Compound  Case  Functional  Remark  In 3d binding energy relative to the average for indium in the defect-free film [eV]
non-crystalline InGaZnO4  In atom (with a share of the trapped electrons; neighbours O at 2.13, 2.15, 2.21, 2.40 and 2.43 Å; nearest metal In at 2.84 Å; 3.62 Å from the defect) at interstitial H (charge -1; as a hydroxyl; nearest metals Zn at 2.4 Å, Zn at 2.5 Å, In at 2.6 Å, Zn at 3.0 Å and Ga at 3.4 Å)  LAK ΔSCF on r2SCAN geometries  not checked against measurements; a learned potential made the glass; metals trap two of the electrons, and in HSE06 such forms are almost never as stable as charge +1; without the cell's charged background, about 0.2 eV higher per unit of positive charge  -0.35